Simulation summary

According to r2SCAN meta-GGA, Ba₂CaZr₃O₉ (space group Amm2) (remark: doubtful: it includes the strain energy of another functional's geometry) has a ΔEf of -3.57 eV per atom.

According to WC, HfZrSi₂ (space group P2₁/m) (remark: doubtful: it includes the strain energy of another functional's geometry) has a ΔEf of -0.95 eV per atom.

According to PW91, HInO₂ (space group Pmn2₁) (remark: doubtful: it includes the strain energy of another functional's geometry) has a ΔEf of -1.43 eV per atom.

At the PET-MAD-S 1.6 (machine-learned potential) level, Au₄ZnCd₃ (space group R3̄m) (remark: doubtful: it relaxed to a cell whose proportions differ from the given one's by over 8%) shows a ΔEf of -0.09 eV per atom.

At the r2SCAN meta-GGA level, a 2D sheet of SbTaSe₄ (space group Cm) (1-layer) (remark: doubtful: it includes the strain energy of another functional's geometry) shows a ΔEf of -0.43 eV per atom.

At the rev-vdW-DF2 level, Sn₆Ge₂SSe₅Te₂ (space group Pm) shows a ΔEf of -0.36 eV per atom.

According to DFT-LDA, Ga₃P₂As (space group Imm2) has a ΔEf of -0.37 eV per atom.

At the PET-OMAD-S+D3(BJ) (machine-learned potential) level, MgZnSe₂ (space group R3m) shows a ΔEf of -0.87 eV per atom.

At the DFT-LDA level, Al₄AsSb₃ (space group Amm2) shows a ΔEf of -0.25 eV per atom.

According to PBE+D3(BJ), HfPtS2Se2 (space group Pm) has a ΔEf of -0.89 eV per atom.

According to PW91, YTaW₄ (space group F4̄3m) (remark: doubtful: it includes the strain energy of another functional's geometry) has a ΔEf of 0.09 eV per atom.

At the DFT (PBEsol) level, In3Al3AsPSb4 (space group Cm) (remark: doubtful: it includes the strain energy of another functional's geometry) shows a ΔEf of -0.11 eV per atom.

According to DFT (PBEsol), TiMoSi4 (space group F222) (remark: doubtful: it includes the strain energy of another functional's geometry) has a ΔEf of -0.61 eV per atom.

At the SevenNet-0 (machine-learned potential) level, NiAs-type CrTe shows a ΔEf of -0.13 eV per atom.

At the DFT (PBEsol) level, AlB₃Sb₂As₂ (space group Pm) shows a ΔEf of 0.31 eV per atom.

At the WC level, YScTaNbO₈ (space group P2) (remark: doubtful: it includes the strain energy of another functional's geometry) shows a ΔEf of -3.24 eV per atom.